HISS gives SrPd2Pb2 (space group P4/nmm) a calculated band gap Eg of 0.00 eV.